DFT results

LAK on r²SCAN geometries predicts that a Ga atom (bonded to 4 O; 3.51 Å from the defect) at an O vacancy holding one H (charge -1; as H on metal; the missing O was bonded to 2 Ga and 1 Zn; nearest metals Zn at 1.7 Å, Ga at 1.7 Å, Ga at 2.9 Å, Ga at 3.5 Å and In at 3.8 Å) in amorphous InGaZnO4 of low density (4.75 g/cm³) (remark: such values missed their lab check; a learned potential made the glass; metals trap two of the electrons, and in HSE06 such forms are almost never as stable as charge +1) has a ⁷¹Ga quadrupole coupling constant (C_Q) of 10.6 MHz.